First-principles data

half-Heusler CoMnTe, uniaxial [111] strain of -1.5% / PBEsol+DMFT / largest lasting moment of a d shell in the paramagnet 3.688 μB / largest instantaneous moment of a d shell 3.807 μB
2H-molybdenum ditelluride, uniaxial [1-100] strain of -1.5% / PBEsol+DMFT / largest lasting moment of a d shell in the paramagnet 0.000 μB / largest instantaneous moment of a d shell 1.782 μB
NbGeAs (P4/nmm) / PBEsol+DMFT / largest lasting moment of a d shell in the paramagnet 0.000 μB / largest instantaneous moment of a d shell 1.709 μB / mass enhancement of the quasiparticles 1.063
ZrTiSe3Te (P3m1) / PBEsol+DMFT / largest lasting moment of a d shell in the paramagnet 0.071 μB / largest instantaneous moment of a d shell 1.498 μB / mass enhancement of the quasiparticles 1.097
Al4Co5Ge (P4/mmm), uniaxial [001] strain of +1% / PBEsol+DMFT / largest lasting moment of a d shell in the paramagnet 0.308 μB / largest instantaneous moment of a d shell 1.347 μB / mass enhancement of the quasiparticles 1.514
BVO4 (I-4) / PBEsol+DMFT / largest lasting moment of a d shell in the paramagnet 0.000 μB / largest instantaneous moment of a d shell 1.481 μB
BeMn3Se4 (Cm) / PBEsol+DMFT / largest lasting moment of a d shell in the paramagnet 4.737 μB / largest instantaneous moment of a d shell 4.764 μB
Pt2NbMg (P4/mmm) / PBEsol+DMFT / largest lasting moment of a d shell in the paramagnet 0.100 μB / largest instantaneous moment of a d shell 1.731 μB / mass enhancement of the quasiparticles 1.073
Ti4C2GeSn (P-6m2) / PBEsol+DMFT / largest lasting moment of a d shell in the paramagnet 0.083 μB / largest instantaneous moment of a d shell 1.574 μB / mass enhancement of the quasiparticles 1.112
NiS6F2 (C2/m) / PBEsol+DMFT / largest lasting moment of a d shell in the paramagnet 1.617 μB / largest instantaneous moment of a d shell 1.710 μB
Ni10MoCr (I4/mmm) / PBEsol+DMFT / largest lasting moment of a d shell in the paramagnet 0.515 μB / largest instantaneous moment of a d shell 2.085 μB / mass enhancement of the quasiparticles 2.029
HgPt2Fe (P4/mmm), lattice parameters set to FePt2Zn values / PBEsol+DMFT / largest lasting moment of a d shell in the paramagnet 2.603 μB / largest instantaneous moment of a d shell 2.818 μB
Pt2PdSrO6 (Cmmm), (100) in-plane biaxial strain of +1.5% / PBEsol+DMFT / largest lasting moment of a d shell in the paramagnet 0.014 μB / largest instantaneous moment of a d shell 0.849 μB
ZnTiO3 (R3c), on the lattice of ZnSnO3 / PBEsol+DMFT / largest lasting moment of a d shell in the paramagnet 0.048 μB / largest instantaneous moment of a d shell 1.167 μB
palladium diselenide (P2_1/c), under 1 GPa pressure / PBEsol+DMFT / largest lasting moment of a d shell in the paramagnet 0.050 μB / largest instantaneous moment of a d shell 0.860 μB / mass enhancement of the quasiparticles 1.058
GaNiIr2 (P4/mmm) / PBEsol+DMFT / largest lasting moment of a d shell in the paramagnet 0.167 μB / largest instantaneous moment of a d shell 1.067 μB / mass enhancement of the quasiparticles 1.233
TaVC (P2_1/m), lattice parameters set to TiTaC values / PBEsol+DMFT / largest lasting moment of a d shell in the paramagnet 0.146 μB / largest instantaneous moment of a d shell 1.813 μB / mass enhancement of the quasiparticles 1.190
BaMnGe (P4/nmm), -3% biaxial strain in the (100) plane, other dimensions held / PBEsol+DMFT / largest lasting moment of a d shell in the paramagnet 3.479 μB / largest instantaneous moment of a d shell 3.640 μB
CoLaSi3 (Fmm2) / PBEsol+DMFT / largest lasting moment of a d shell in the paramagnet 0.059 μB / largest instantaneous moment of a d shell 1.341 μB / mass enhancement of the quasiparticles 1.102
Al3Co2Nb3 (P-62m) / PBEsol+DMFT / largest lasting moment of a d shell in the paramagnet 0.389 μB / largest instantaneous moment of a d shell 1.752 μB / mass enhancement of the quasiparticles 1.402
NbTaSnSe6 (P3m1) / PBEsol+DMFT / largest lasting moment of a d shell in the paramagnet 0.223 μB / largest instantaneous moment of a d shell 1.717 μB / mass enhancement of the quasiparticles 1.101
Ir3Nb (P6_3/mmc) / PBEsol+DMFT / largest lasting moment of a d shell in the paramagnet 0.000 μB / largest instantaneous moment of a d shell 1.700 μB / mass enhancement of the quasiparticles 1.009
Mo3ZrSe8 (P-3m1) / PBEsol+DMFT / largest lasting moment of a d shell in the paramagnet 0.203 μB / largest instantaneous moment of a d shell 1.848 μB / mass enhancement of the quasiparticles 1.132
AlRhNi2 (P4/mmm), lattice parameters set to Pt2RhAl values / PBEsol+DMFT / largest lasting moment of a d shell in the paramagnet 0.388 μB / largest instantaneous moment of a d shell 1.183 μB / mass enhancement of the quasiparticles 2.258